Calculated properties

Q: What does r2SCAN+D3(BJ) give for Ta5CdS12 in P3, No. 143 (far configuration)?
A: The minimum Cd–Cd separation is 6.816 Å.

Q: What does r2SCAN give for ordered Mg4.5Cd0.5Au3 in P-6, No. 174 (two dopants in close proximity)?
A: The minimum Cd–Cd separation is 2.818 Å.

Task: estimate the r2SCAN result for Au8CdCu5Zn2 in Cm (far pair).
Answer: minimum Cd–Cd separation 4.638 Å

Task: estimate the r2SCAN result for Mg7CdRh4 in C2/m (close pair).
Answer: minimum Cd–Cd separation 3.099 Å